Computed values

Calculations on the recoil ejection of CuS from the surface of clean Cu(111) surface after addition of 1.5 S/nm² (collective kick of the CuS unit (shared ligands in) along the surface normal, outward, 9 Cu–Cu and 2 S–Cu bonds to the surface, Cu at −1.60 Å relative to the highest atom, 0.66 nm² cell, 0 K, one 9.019 eV trajectory) with r²SCAN molecular dynamics yield a gain in potential energy (at 13.61 fs) of 0.98 eV, a gain in potential energy (at 26.54 fs) of 2.11 eV, a gain in potential energy (at 39.99 fs) of 3.18 eV, a gain in potential energy (at 57.45 fs) of 4.35 eV, a gain in potential energy (at 74.33 fs) of 5.18 eV and a gain in potential energy (at 95.02 fs) of 5.87 eV.

With rev-vdW-DF2, we obtain for PtSSe(Se-Pt-S)/PtS$_2$ on sliding AbC AcB → AbC BaC, PtSSe on top and its atoms listed from the bottom (site letters run upward, cations lowercase and anions uppercase, layers constrained to equal in-plane lattice constants) (remark: not checked against measurements) a lattice constant of 3.585 Å, a change in the electrostatic potential step (vacuum above minus below) of -191.2 mV and a switchable 2D polarization (half the magnitude of the change in the vertical dipole per area) of 0.846 pC/m.

Calculations on the gas-phase ligand exchange TaCl5 + GeH4 → TaHCl4 + GeH3Cl with transition-state theory with Eckart tunneling on CCSD(T)//ωB97X-D3(BJ) (remark: not checked against measurements; its basis overbinds saddles with such heavy atoms, so the barrier is probably too low) yield a log10 of the rate constant in cm³ molecule⁻¹ s⁻¹ (100 °C, high-pressure limit) of -25.9, a log10 of the rate constant in cm³ molecule⁻¹ s⁻¹ (200 °C, high-pressure limit) of -23.2, a log10 of the rate constant in cm³ molecule⁻¹ s⁻¹ (300 °C, high-pressure limit) of -21.3 and a log10 of the rate constant in cm³ molecule⁻¹ s⁻¹ (400 °C, high-pressure limit) of -20.0.

With HSE, we obtain for a complex of La at the Hf position and Nb at the Hf position (LaHf–NbHf) in monoclinic HfO$_2$ (charge -1, spin 1/2, about C1 symmetry, nucleus: O with 3 Hf at 2.07 to 2.32 Å, 1 Nb at 2.27 Å and 1 O at 2.37 Å, 2.27 Å from the atom with the most spin) a principal ¹⁷O hyperfine value (smallest in size) of 2.15 MHz, a principal ¹⁷O hyperfine value (middle in size) of 4.02 MHz, a principal ¹⁷O hyperfine value (largest in size) of -5.94 MHz and a core-polarization part of the isotropic ¹⁷O hyperfine coupling of 0.98 MHz.

With rev-vdW-DF2, we obtain for MoH2(EtCp)2 adsorbed on Mo(110) precovered with 9.1 NH per nm² (1.75 nm² cell) (remark: this method missed its lab check on clean surfaces; the layer rearranges into a higher form than its reference, and a lower one may exist; an adsorbate's ring lies on the surface, and has nearly left its metal; the layer has a lower arrangement that the search missed) an adsorption energy (negative if bound) of -2.41 eV.

With B3LYP-D4/C-PCM, we obtain for the aqueous cleavage of the B-O bond of B(OH)2-OSi(OH)3 (a cluster model of borosilicate glass) by water (6 further explicit waters, in pure water, associative path) (remark: this method missed its lab check) a Gibbs energy rise at 25 °C (between the two points that set ωB97M-V's barrier) of 25.9 kJ/mol.

With PBE0-D3(BJ)//ωB97X-D3(BJ), we obtain for the abstraction reaction Ta(CH$_3$)$_3$Cl$_2$ + OH → Ta(CH$_2$)(CH$_3$)$_2$Cl$_2$ + H$_2$O in the gas phase (remark: the same calculation in ωB97M-V missed its lab check on transition metals' reaction enthalpies) a reaction enthalpy at 298 K of -85.6 kJ/mol.

Calculations on an extra Ag atom in hydrogenated amorphous silicon carbonitride (SiCN:H) with 21% H (Fermi level at mid-gap) with r²SCAN (remark: not checked against measurements; the glass is a bond-switching model; no lower charge was tried; the guest binds to a flaw of the glass in some cells) yield a most stable charge state of -1 e.

Calculations on the 8-formula-unit BaZrO$_3$ perovskite supercell with 1 Al substituted for Zr and 1 F for O (zero-stress geometry in P4, lowest-energy atomic arrangement found, axes chosen so that a$_{pc}$ ≤ b$_{pc}$ ≤ c$_{pc}$) with GGA-PBEsol (remark: not checked against measurements; its symmetry isn't settled; includes local shifts around the defects) yield a mean polar displacement of Zr along a of 0.000 Å, a mean polar displacement of Zr along b of 0.000 Å, a mean polar displacement of Zr along c of 0.037 Å and an ionic polarization from formal charges of 2.7 μC/cm².

With r²SCAN, we obtain for an O atom (bonded to 3 Ga; 2.44 Å from the defect) at interstitial H (charge -1; as H on metal; nearest metals Ga at 1.6 Å, Ga at 1.9 Å, Ga at 2.9 Å, Ga at 3.0 Å and Ga at 3.4 Å) in amorphous Ga2O3 (remark: not checked against measurements; a learned potential made the glass; usually not the lowest form at this charge; includes a lasting rearrangement of the glass; without the cell's charged background, about 0.2 eV higher per unit of positive charge; with the core hole its sign may differ) an initial-state O 1s binding-energy shift (relative to its element's mean in the defect-free film) of -0.49 eV and an initial-state O 1s binding-energy shift (relative to the same atom without the defect) of -0.43 eV.

With r²SCAN+rVV10, we obtain for Ca-doped tetragonal (P42/nmc) Hf$_{0.75}$Zr$_{0.25}$O$_2$ with Ca on 6.25% of cation sites and compensating vacancies on 3.12% of O sites (zero stress, one Hf$_{23}$Zr$_7$Ca$_2$O$_{62}$ special quasirandom structure (SQS)) (remark: not checked against measurements; the tetragonal cell is distorted, and is tetragonal only on average) a shortest edge of the pseudocubic cell of 5.095 Å, a middle edge of the pseudocubic cell of 5.096 Å and a longest edge of the pseudocubic cell of 5.138 Å.

Calculations on a complex of Ga at the Si position and vanadium at the Si position in 4H-SiC in P6$_3$mc (4H polytype, charge -1, spin 1/2, on the hexagonal site of Si and the quasi-cubic site of Si, about Cs symmetry, nucleus: Ga with 4 C at 1.99 to 2.02 Å, part of the defect, 3.08 Å from the atom with the most spin) with PBEsol on HSE06 geometries yield a quadrupole coupling eQVzz/h of ⁶⁹Ga of 13.5 MHz and a net spin on the atom (in its Voronoi cell) of -0.002 electrons.

With PBE0-D3(BJ)//ωB97X-D3(BJ), we obtain for the gas-phase abstraction MoO2(acac)2 + OH → MoO2(CH3C(O)CHC(CH2)O)(acac) + H2O (acac: acetylacetonate) (remark: the same calculation in ωB97M-V missed its lab check on activation energies) an activation enthalpy at 298 K (from separated reactants, doublet path) of -25.7 kJ/mol.

With HSE, we obtain for Ir on Sb's site in rhombohedral Sb2Te3 in R-3m a distance from the Ir atom to its nearest neighbour, Te (charge 0) of 2.67 Å and a displacement of the Ir atom from the lattice site (charge 0) of 0.31 Å.

With transition-state theory with Eckart tunneling on r²SCAN-D4//ωB97X-D3(BJ), we obtain for the gas-phase silylation Ta(N(CH3)2)5 + Si2H6 → Ta(N(CH3)2)4(SiH3) + SiH3N(CH3)2 (remark: not checked against measurements) a log10 of the rate constant in cm³ molecule⁻¹ s⁻¹ (100 °C, high-pressure limit) of -32.2, a log10 of the rate constant in cm³ molecule⁻¹ s⁻¹ (200 °C, high-pressure limit) of -29.0, a log10 of the rate constant in cm³ molecule⁻¹ s⁻¹ (300 °C, high-pressure limit) of -26.9 and a log10 of the rate constant in cm³ molecule⁻¹ s⁻¹ (400 °C, high-pressure limit) of -25.4.

Calculations on a complex of a substitutional Ga dopant and a substitutional Ga dopant (GaSi–GaSi) in Si (net magnetization 0 μB (q = 0), 1 μB (q = -1)) with HSE (remark: such energies were too low in their lab check) yield a vertical emission energy if radiative (electron capture at charge 0) of 0.25 eV, a vertical photoionization energy (electron release from charge -1) of 0.83 eV, a vertical emission energy if radiative (hole capture at charge -1) of 0.31 eV and a vertical photoionization energy (hole release from charge 0) of 0.89 eV.

Calculations on gaseous pyridine with binary-encounter-Bethe (BEB) theory on G0W0 levels//ωB97X-D3(BJ) (remark: not checked against measurements) yield an electron energy at the peak of the ionization cross section of 75 eV.

With transition-state theory on RPBE//r²SCAN+rVV10, we obtain for the etch step CH3F(g) → CH3 (on 1 O) + F (on 1 Al), with the surface's O-Al and O-Al formed, and O-Al parted (CH3F breaking its C-F bond) on amorphous Al$_2$O$_3$ (bare surface) (1.11 nm² slab model) (remark: not checked against measurements; one patch of a glass that a learned potential made) a log10 of the rate of crossing the barrier in s⁻¹ (from the gas at 1 Torr, per free site, 250 °C) of -4.8, a log10 of the rate of crossing the barrier in s⁻¹ (from the gas at 1 Torr, per free site, 600 °C) of -1.8, a log10 of the rate constant of crossing the barrier in s⁻¹ (from the adsorbed state, 25 °C) of -4.7, a log10 of the rate constant of crossing the barrier in s⁻¹ (from the adsorbed state, 250 °C) of 2.6 and a log10 of the rate constant of crossing the barrier in s⁻¹ (from the adsorbed state, 600 °C) of 6.6.

Calculations on O vacancy in amorphous In–La–O with a cation ratio In:La of 5:1 (12 electron-trapping sites sampled, Fermi level at the CBM) with r²SCAN (remark: a learned potential made the glass; not checked against measurements) yield a share of sites whose stable charge is +2 of 92 % and a share of sites whose stable charge is 0 of 8 %.

With LC-ωPBE-D3(BJ)/SMD//B3LYP-D4, we obtain for neutral Si–O bond hydrolysis in Si(OSiH$_3$)F$_2$–OSiH$_3$ (SiO$_2$ cluster model) in water (without additional explicit water molecules, etchant 1 mol L⁻¹, direct path (no adduct)) (remark: this method missed its lab check) a Gibbs energy of the reactant complex relative to the separated reactants (25 °C) of 17.0 kJ/mol, a Gibbs energy of the transition state relative to the separated reactants (Si-O forms, Si-O breaks and H transfer, 25 °C) of 124.4 kJ/mol and a Gibbs energy of the product complex relative to the separated reactants (25 °C) of 29.1 kJ/mol.

With RPBE on rescaled r²SCAN geometries, we obtain for a free-standing 1.3 nm thick (110) film of Al3Sc in Pm-3m (9 atomic layers, both faces Al-terminated, with 4.2 Cl atoms/nm² adsorbed in an ordered layer on the top face, 300 K, current along [1-10]) (remark: not checked against measurements) a ballistic conductance per width of 8.13 G₀/nm, a ballistic conductance per cross-sectional area of 0.479 ×10¹⁵ S/m², a ratio to the bulk's ballistic conductance per area of 0.852, a ratio to the bulk's conductivity (at the same constant relaxation time) of 0.516 and a ratio to the clean film's ballistic conductance (along the same crystal direction) of 1.10.

With rev-vdW-DF2, we obtain for gaseous Ru(C9H15O2)3 (C9H15O2 has SMILES CCCCC(C(C)=O)=C(C)[O-]) (from the P$\bar{1}$ structure with 2 formula units per primitive unit cell, hypothetical, modelled on the Co analogue's crystal packing) a dipole moment of 1.44 D.

With rev-vdW-DF2, we obtain for the reaction Rh(acac)(cod)* → Rh(cyclo[CH2CH2CHCHCH2CHCHCH])(acac)* + H* on Rh(111) precovered with 11.4 Al per nm² (1.57 nm² cell, acac: acetylacetonate, cod: 1,5-cyclooctadiene) (remark: the layer has a lower arrangement that the search missed; the search may have missed a lower arrangement of the layer) a C-H distance in the transition state (breaking bond) of 1.92 Å, a magnitude of the transition state's imaginary frequency (rigid slab) of 595 cm-1, a net Bader charge on the adsorbate in the transition state of -4.75 e and a zero-point correction to the forward barrier of -0.27 eV.

With DD-PBE0 on HSE06 geometries, we obtain for Y at the Ge position (YGe) in rutile GeO$_2$ (charge 0, spin 1/2, about Cs symmetry, nucleus: Ge with 6 O at 1.87 to 1.92 Å, 3.22 Å from the atom with the most spin) a quadrupole coupling eQVzz/h of ⁷³Ge of 19.2 MHz and a net spin on the atom (in its Voronoi cell) of -0.001 electrons.

With r²SCAN, we obtain for Ta on Hf's site next to interstitial O in HfZrO4 in Pc (polar orthorhombic phase, Hf and Zr in alternate (001) planes, charge +1, on the O site with 2 Zr at 2.04 to 2.16 Å and 1 Hf at 2.13 Å, atom: Ta with 7 O at 1.94 to 2.18 Å, part of the defect) a Bader charge of Ta (ground state) of 2.93 e.

Calculations on a Ga atom (bonded to 4 O; 2.37 Å from the defect) at interstitial H (charge -1; as a hydroxyl; nearest metals Ga at 2.4 Å, In at 2.6 Å, Ga at 2.7 Å, Ga at 2.8 Å and Ga at 3.1 Å) in amorphous In-Ga oxide (In:Ga = 1:2) with r²SCAN (remark: not checked against measurements; a learned potential made the glass; metals trap two of the electrons, and in HSE06 such forms are almost never as stable as charge +1; includes a lasting rearrangement of the glass; without the cell's charged background, about 0.2 eV higher per unit of positive charge; with the core hole its sign may differ) yield an initial-state Ga 1s binding-energy shift (relative to its element's mean in the defect-free film) of -0.02 eV and an initial-state Ga 1s binding-energy shift (relative to the same atom without the defect) of 0.07 eV.

With r²SCAN + T-matrix and Boltzmann transport, we obtain for Pd on Al's site in wurtzite AlN in P63mc (charge -3, no free-carrier scattering, 1e20 defects/cm³, averaged over directions) (remark: this method missed its lab check on dopants that give free carriers; the defect's scattering is probably a little low) a reduction of the lattice thermal conductivity at 300 K of 73 % and an added thermal resistivity at 300 K of 8.0 m K/kW.

With a collision-limit estimate on ωB97M(2)//PBE0-D3(BJ), we obtain for the gas-phase reaction Ag(C5Me5) → Ag + C5Me5 (remark: not checked against measurements) a log10 of an upper bound on the high-pressure rate constant in s⁻¹ (200 °C) of 3.2, a log10 of an upper bound on the high-pressure rate constant in s⁻¹ (300 °C) of 5.4 and a log10 of an upper bound on the high-pressure rate constant in s⁻¹ (400 °C) of 7.0.

With CCSD(T) with measured sublimation enthalpies, we obtain for the reaction Ir(acac)(CO)2(g) + B2H6(g) → Ir(s) + 3/2 C2H4(g) + 4 CO(g) + 1/2 H2(g) + 2 BH3(g) (acac: acetylacetonate) a reaction enthalpy at 298 K of 4.87 eV.

With r²SCAN, we obtain for IrAl (CsCl prototype), Σ3 (112)[1$\bar{1}$0] symmetric tilt grain boundary, Sn on Ir site (Γ = 1/0.88 atoms/nm²) (remark: not checked against measurements) a Rice-Wang change in the work of separation per solute atom (negative if embrittling) (solute at its most stable site on either fracture surface) of -4.74 eV, a change in the work of separation per area (solute at its most stable site on either fracture surface) of -0.86 J/m² and a free-surface segregation energy from a substitutional site in bulk IrAl (negative if bound) (solute at its most stable site on either fracture surface) of -6.35 eV.

With LDA, we obtain for AlN with dual cation substitution by Mg (8.33%) and Zr (8.33%) in the layered-hexagonal (h-BN-type) phase, layers held planar (pinned to the wurtzite polymorph's (0001) surface mesh, biaxial in-plane strain of -3%, cation disorder from a single Al$_{40}$Mg$_4$Zr$_4$N$_{48}$ SQS) (remark: not checked against measurements) an energy relative to the wurtzite film of 533.3 meV per formula unit.

With optB88-vdW//rev-vdW-DF2, we obtain for the H-loss step SiH$_3$N(C(CH$_3$)(NCH$_3$))(CH$_3$)* → SiH$_2$N(C(CH$_3$)(NCH$_3$))(CH$_3$)* + H* on the mixed Sc/Si-terminated ScSi(010) slab (axes c < a < b) (remark: not checked against measurements) a reaction energy (each species adsorbed separately) of -0.20 eV.